Simulation summary

Crystal & Space group & System & Theory & Remark & Result \\
\hline
SrPbTi$_2$O$_6$ & Amm2 & - & HSEsol & - & net magnetic moment 0.0 μB/atom \\
Cu$_{11}$Mn$_{13}$O$_{32}$ & R32 & - & r2SCAN+U & - & volume 10 Å³/atom \\
double perovskite Ba$_2$NiWO$_6$ & - & (331) slab & r²SCAN & may be polar & surface energy 1.2 J/m2 \\
Pb$_3$S$_2$I$_2$ & C2/m & - & HSE06 with spin-orbit coupling & - & inversion energy by HSE06 (negative if inverted) 1.36 eV; band gap by HSE06 with spin-orbit coupling 1.34 eV; topological band gap by HSE06 0.00 eV \\